First-principles data

| Formula | Space group | System | Method | Surface energy σ [J/m^2] |
|---|---|---|---|---|
| Al2Cu | #12 | (001) face, 18.0 Å film | EAM (force field) | 1.11 |